crystal & symmetry & case & theory & average volume per atom [Å^3/atom] \\
\hline
Rb2HfCl2I4 & C2/m & +0.5% uniaxial strain along [100] & DFT-HSE06 & 40.3 \\
orthorhombic BaGeF$_4$ & Amm2 & - & DFT-r2SCAN & 18.1 \\